Computed values

Compound; Case; Functional; Remark; Result
amorphous InGaZnO4; "O atom (bonded to 2 In and 1 Ga; 3.15 Å from the defect) at an O vacancy holding one H (charge +1; as H on metal; the missing O was bonded to 1 In and 3 Zn; nearest metals Zn at 1.8 Å, Zn at 2.0 Å, In at 2.2 Å, Zn at 2.6 Å and Ga at 3.3 Å)"; r²SCAN; "such values missed their lab check; a learned potential made the glass"; "C_Q (e²qQ/h) of ¹⁷O 5.63 MHz; asymmetry parameter η of the electric field gradient tensor 0.16"
the gas-phase dissociation ZnEt(iBu) → Zn(iBu) + C2H5; -; B2GP-PLYP-D3(BJ)//ωB97X-D3(BJ); not checked against measurements; bond strength (BDE, 0 K) 2.77 eV
single copper atom substituted into the molybdenum lattice 0.7 Å beneath the (111) face; -; rev-vdW-DF2; this method missed its lab check on pure metals; E_sub (Cu replacing Mo, solid Cu and Mo as references) 0.33 eV
4H-SiC; fluorine–oxygen defect pair (F_{i}–O_{i}), 4H polytype, charge -1, Cs symmetry, atom: the defect's F, with 3 Si, 1 O and 3 C as neighbours; r²SCAN; -; "Einstein frequency along the stiffest axis (all other atoms fixed) 502 cm⁻¹; second-highest vibrational wavenumber from the single-atom partial Hessian (all other atoms frozen) 449 cm⁻¹; lowest principal Einstein frequency of the atom with the rest of the lattice held fixed 405 cm⁻¹"
the gas-phase dissociation PH2F → PH2 + F; -; ωB97M-V//ωB97X-D3(BJ); not checked against measurements; bond strength (BDE, 0 K) 4.79 eV
Ca+Hf co-substituted rocksalt AlN (cation-site fractions: 16.7% Ca, 16.7% Hf); stress-free, one quasi-random Al32Ca8Hf8N48 cell; HSE06 on r2SCAN+rVV10 geometries; not checked against measurements; "valence-band maximum relative to that of the wurtzite phase, aligned at the anions 0.09 eV; E_CBM − E_CBM(wurtzite), aligned at the anions -0.10 eV"
Si(100)-(2×1), with one H on each dimer atom; band of the umbrella of CH3 bonded to C (3 modes per cell) at the reacting site after the step Si-H* + Hf(NEtMe)4 → Si-Hf(NEtMe)3* + HNEtMe, 1.2 nm² cell; r2SCAN+rVV10; the product may have lower forms; assigned motion's contribution to the vibrational band 73 %
polar tetragonal (P4mm) BaTiO3(001) slab between the (001) faces of two short-circuited chromium electrodes; 17 cation planes thick, ending in BaO, bcc Cr strained to fit the film, abrupt single-domain model, polarity named as it started; PBEsol with a finer k-mesh on r2SCAN+rVV10 geometries; "the same calculation in HSE06 missed its lab check; the film lost most of its polarization as it relaxed; carriers spilled into the film in r2SCAN+rVV10, so barriers and fields reflect a pinned band edge, not the interface; rough, as the potential in the film isn't linear"; "electron Schottky barrier height with polarization pointing away from the interface -0.46 eV; EC − EF at the interface that the polarisation points towards -0.48 eV; hole injection barrier at the electrode from which the polarization points away 2.21 eV; Φp (P pointing toward the interface) 2.23 eV"
SiH3SiH2(ads) on O-precovered Ru(0001) with an O areal density of 5.9 × 10^14 cm⁻²; 1.02 nm² cell; optB88-vdW//rev-vdW-DF2; "the same calculation in rev-vdW-DF2 missed its lab check on clean surfaces; an adsorbate has partly split"; formation energy referenced to gas-phase SiH4 and H2 -3.09 eV
low quartz (SiO2); sulfur–vacancy defect pair (SO–VSi), charge -2, atom: S with 1 O at 1.71 Å and 1 Si at 2.13 Å, part of the defect; PBEsol ΔSCF on r2SCAN geometries; such values missed their lab check, which had only other elements; S 2p core-level binding energy shift relative to substitutional S on the O site in charge state 0 -0.96 eV
amorphous Si3N4 surface with 4.3 NH2 nm⁻² and 4.3 NH nm⁻²; "reaction N-H* + HfCp(NMe2)3 → N-Hf(C5H5)(NMe2)2* + HNMe2 (HfCp(NMe2)3 = (cyclopentadienyl)tris(dimethylamido)hafnium) at a full inhibitor layer of pivalic acid (bound by tBuCOOH + NH2* → C5H9O2* + NH3; 3.4 per nm²), less one molecule per cell,, 1.16 nm² cell"; r2SCAN+rVV10; "not checked against measurements; from a constrained structure, not a true saddle; its edge-sharing tetrahedra may be unusually reactive; one patch of a glass that a learned potential made; the slab has a lower form"; "transition-state energy referenced to the reactants at infinite separation 3.05 eV; energy barrier with respect to the adsorbed state 3.87 eV; transition-state destabilization by the inhibitor (positive if raised), inhibited minus uninhibited surface at their respective best sites 3.53 eV"
CH3F adsorbed on the Mo/N-terminated (001) surface of β-Mo2N; -; RPBE//rev-vdW-DF2; the same calculation in rev-vdW-DF2 missed its lab check; "adsorption energy (negative values indicate binding) 0.03 eV; formation energy referenced to gas-phase CH4, HF and H2 1.24 eV"